Computed values

With r2SCAN meta-GGA, we obtain for tantalum trialuminide (TaAl3) (I4/mmm) (D0₂₂ structure, uniaxial strain (not stress) normal to (001), lateral lattice constrained) a true tensile stress at 1.2% strain of 3.53 GPa, a true tensile stress at 3% strain of 8.38 GPa, a true tensile stress at 6% strain of 15.4 GPa, a true tensile stress at 9% strain of 21.1 GPa, a true tensile stress at 12% strain of 25.5 GPa and a true tensile stress at 15% strain of 28.8 GPa.
With RPBE, we obtain for an ordered alloy with S on 1 of 16 Si sites in Si (Fd-3m) (neutral Si15S cell of symmetry R3m, in tension along [111], other stresses relaxed) (remark: the cell distorts with no load, and only one orientation of that was followed; a metastable form, as the cell has a lower one with no load) a true tensile stress at 1% strain of 1.37 GPa, a true tensile stress at 2.5% strain of 3.34 GPa, a true tensile stress at 5% strain of 6.39 GPa and a true tensile stress at 7.5% strain of 9.07 GPa.
With DFT (PBEsol), we obtain for an ordered substitutional alloy with Mn occupying 1/8 of the Ti sites in titanium nitride (TiN) (Fm-3m) (neutral Ti7MnN8 cell of symmetry Fm-3m, in tension along [100], other stresses relaxed) a true tensile stress at 1% strain of 3.75 GPa, a true tensile stress at 2.5% strain of 8.64 GPa, a true tensile stress at 5% strain of 16.4 GPa, a true tensile stress at 7.5% strain of 22.6 GPa, a true tensile stress at 10% strain of 26.7 GPa and a true tensile stress at 12.5% strain of 29.0 GPa.
Calculations on an ordered substitutional alloy with Al occupying 1/16 of the Cu sites in copper (Cu) (Fm-3m) (neutral Im-3m Cu15Al cell, [110] uniaxial tensile loading, all other stresses relaxed to zero) with DFT (PBEsol) yield a true tensile stress at 8.1% strain of 5.11 GPa, a true tensile stress at 8.8% strain of 4.90 GPa and a true tensile stress at 10% strain of 4.35 GPa.
With r2SCAN meta-GGA, we obtain for an ordered substitutional alloy with Te occupying 1/8 of the As sites in gallium arsenide (GaAs) (F-43m) (cell formula Ga8As7Te, SG F-43m, charge 0, tensile axis [111], other σ_ij = 0) a true tensile stress at 1% strain of 0.49 GPa, a true tensile stress at 2.5% strain of 1.85 GPa, a true tensile stress at 5% strain of 4.14 GPa, a true tensile stress at 7.5% strain of 6.36 GPa, a true tensile stress at 10% strain of 8.19 GPa and a true tensile stress at 12.5% strain of 9.54 GPa.
With r2SCAN meta-GGA, we obtain for an ordered substitutional alloy with Be occupying 1/16 of the Ge sites in germanium (Ge) (Fd-3m) (cell formula Ge15Be, SG R3m, charge 0, tensile axis [111], other σ_ij = 0) a true tensile stress at 1% strain of 1.32 GPa, a true tensile stress at 2.5% strain of 3.02 GPa, a true tensile stress at 5% strain of 5.51 GPa, a true tensile stress at 7.5% strain of 7.97 GPa, a true tensile stress at 10% strain of 10.5 GPa and a true tensile stress at 12.5% strain of 12.5 GPa.
Calculations on tin dioxide (SnO2) (P4_2/mnm) (rutile-type structure, uniaxial tension along [110], other stresses relaxed) with r2SCAN meta-GGA yield a true tensile stress at 1% strain of 3.50 GPa, a true tensile stress at 2.5% strain of 8.28 GPa, a true tensile stress at 5% strain of 15.1 GPa and a true tensile stress at 7.5% strain of 20.4 GPa.
Calculations on sodium chloride (NaCl) (Fm-3m) (under [110] uniaxial tensile stress) with r2SCAN meta-GGA yield a true tensile stress at 1% strain of 0.38 GPa, a true tensile stress at 2.5% strain of 0.93 GPa, a true tensile stress at 5% strain of 1.76 GPa, a true tensile stress at 7.5% strain of 2.56 GPa, a true tensile stress at 10% strain of 3.24 GPa and a true tensile stress at 12.5% strain of 3.83 GPa.
Calculations on gallium antimonide (GaSb) (F-43m) (under [211] uniaxial tensile stress) with r2SCAN meta-GGA yield a true tensile stress at 1% strain of 0.88 GPa, a true tensile stress at 2.5% strain of 2.15 GPa, a true tensile stress at 5% strain of 4.16 GPa, a true tensile stress at 7.5% strain of 5.89 GPa, a true tensile stress at 10% strain of 7.40 GPa and a true tensile stress at 12.5% strain of 8.52 GPa.
With DFT (PBEsol), we obtain for silver (Ag) (Fm-3m) (under [100] uniaxial tensile stress) (remark: past the first instability in r2SCAN) a true tensile stress at 27.5% strain of 15.6 GPa, a true tensile stress at 30% strain of 16.1 GPa, a true tensile stress at 32.5% strain of 16.3 GPa, a true tensile stress at 35% strain of 16.4 GPa, a true tensile stress at 37.5% strain of 16.4 GPa and a true tensile stress at 40% strain of 16.1 GPa.
Calculations on silica (SiO2) (P4_12_12) (α-cristobalite structure, tension along [110] under uniaxial stress) with DFT (PBEsol) (remark: past the first instability in r2SCAN) yield a true tensile stress at 32.5% strain of 35.1 GPa, a true tensile stress at 35% strain of 39.1 GPa, a true tensile stress at 37.5% strain of 43.1 GPa, a true tensile stress at 40% strain of 47.0 GPa, a true tensile stress at 42.5% strain of 50.8 GPa and a true tensile stress at 45% strain of 54.3 GPa.
Calculations on scandium nitride (ScN) (Fm-3m) (under [100] uniaxial tensile stress) with r2SCAN meta-GGA (remark: past the first instability in r2SCAN) yield a true tensile stress at 20% strain of 24.1 GPa, a true tensile stress at 22.5% strain of 23.8 GPa and a true tensile stress at 25% strain of 23.3 GPa.
With DFT (PBEsol), we obtain for tungsten carbide (WC) (P-6m2) (WC-type, [0001] tension under a constant hydrostatic pressure of 4 GPa, other stress components relaxed, stress and strain relative to the hydrostatic state) (remark: past the first instability in r2SCAN) a true tensile stress at 30% strain of 113.2 GPa, a true tensile stress at 32.5% strain of 112.0 GPa and a true tensile stress at 35% strain of 109.8 GPa.
With RPBE, we obtain for lanthanum oxide (La2O3) (P-3m1) (A-type, tensile strain applied along [2-1-10], all other stresses kept at zero) (remark: past the first instability in r2SCAN) a true tensile stress at 7.5% strain of 3.81 GPa, a true tensile stress at 10% strain of 5.32 GPa, a true tensile stress at 12.5% strain of 6.72 GPa, a true tensile stress at 15% strain of 8.03 GPa, a true tensile stress at 17.5% strain of 9.18 GPa and a true tensile stress at 20% strain of 10.1 GPa.
Calculations on an ordered substitutional alloy with Li occupying 1/16 of the Ru sites in ruthenium (Ru) (P6_3/mmc) (cell formula Ru15Li, SG P-6m2, charge 0, tensile axis [0001], other σ_ij = 0) with DFT (PBEsol) yield a true tensile stress at 15% strain of 33.8 GPa, a true tensile stress at 17.5% strain of 33.4 GPa and a true tensile stress at 20% strain of 32.2 GPa.
Calculations on chromium disilicide (CrSi2) (P6_222) (C40 phase, under uniaxial tensile stress along [10-10]) with DFT (PBEsol) yield a true tensile stress at 1% strain of 3.80 GPa, a true tensile stress at 2.5% strain of 8.83 GPa, a true tensile stress at 5% strain of 15.5 GPa, a true tensile stress at 7.5% strain of 20.2 GPa, a true tensile stress at 10% strain of 23.5 GPa and a true tensile stress at 12.5% strain of 25.3 GPa.
With RPBE, we obtain for boron arsenide (BAs) (F-43m) (relaxed [111] tensile loading at a fixed hydrostatic pressure of 8 GPa, with the pressurized crystal as the stress and strain reference) a true tensile stress at 15% strain of 33.5 GPa, a true tensile stress at 16.6% strain of 33.8 GPa, a true tensile stress at 17.5% strain of 33.8 GPa, a true tensile stress at 18.8% strain of 33.0 GPa and a true tensile stress at 20% strain of 31.3 GPa.
With RPBE, we obtain for beryllium selenide (BeSe) (F-43m) (under [111] uniaxial tensile stress) a true tensile stress at 1% strain of 1.44 GPa, a true tensile stress at 2.5% strain of 3.47 GPa, a true tensile stress at 5% strain of 6.48 GPa, a true tensile stress at 7.5% strain of 8.89 GPa, a true tensile stress at 10% strain of 10.5 GPa and a true tensile stress at 12.5% strain of 10.8 GPa.
With DFT (PBEsol), we obtain for rhodium aluminide (RhAl) (Pm-3m) (under [100] uniaxial tensile stress) (remark: past the first instability in r2SCAN) a true tensile stress at 57.5% strain of 43.8 GPa, a true tensile stress at 60% strain of 43.3 GPa and a true tensile stress at 62.5% strain of 42.6 GPa.
With RPBE, we obtain for an ordered substitutional alloy with Sb occupying 1/16 of the Mo sites in molybdenum (Mo) (Im-3m) (charge-neutral Mo15Sb cell with Pm-3m symmetry, uniaxial tensile loading along [100], all other stress components relaxed to zero) a true tensile stress at 1% strain of 2.82 GPa, a true tensile stress at 2.5% strain of 6.67 GPa, a true tensile stress at 5% strain of 12.1 GPa, a true tensile stress at 7.5% strain of 16.4 GPa, a true tensile stress at 10% strain of 19.2 GPa and a true tensile stress at 12.5% strain of 20.4 GPa.
With r2SCAN meta-GGA, we obtain for magnesium fluoride (MgF2) (P4_2/mnm) (rutile-type structure, uniaxial tension along [100], other stresses relaxed) a true tensile stress at 1% strain of 0.81 GPa, a true tensile stress at 2.5% strain of 2.04 GPa, a true tensile stress at 5% strain of 4.22 GPa, a true tensile stress at 7.5% strain of 6.44 GPa, a true tensile stress at 10% strain of 8.64 GPa and a true tensile stress at 12.5% strain of 10.7 GPa.
Calculations on aluminum arsenide (AlAs) (F-43m) (one-dimensional strain normal to (110), laterally clamped) with r2SCAN meta-GGA yield a true tensile stress at 18% strain of 15.6 GPa, a true tensile stress at 21% strain of 16.4 GPa, a true tensile stress at 24% strain of 16.8 GPa, a true tensile stress at 27% strain of 16.9 GPa, a true tensile stress at 30% strain of 16.7 GPa and a true tensile stress at 33% strain of 16.2 GPa.
With DFT (PBEsol), we obtain for an ordered substitutional alloy with Nb occupying 1/16 of the W sites in tungsten (W) (Im-3m) (charge-neutral W15Nb cell with Pm-3m symmetry, uniaxial tensile loading along [100], all other stress components relaxed to zero) a true tensile stress at 15% strain of 30.2 GPa, a true tensile stress at 17.5% strain of 30.0 GPa and a true tensile stress at 20% strain of 26.9 GPa.
Calculations on zirconium nitride (ZrN) (Fm-3m) (relaxed [111] tensile loading at a fixed hydrostatic pressure of 8 GPa, with the pressurized crystal as the stress and strain reference) with r2SCAN meta-GGA yield a true tensile stress at 1% strain of 3.41 GPa, a true tensile stress at 2.5% strain of 8.58 GPa, a true tensile stress at 5% strain of 17.1 GPa, a true tensile stress at 7.5% strain of 25.7 GPa, a true tensile stress at 10% strain of 34.3 GPa and a true tensile stress at 12.5% strain of 42.7 GPa.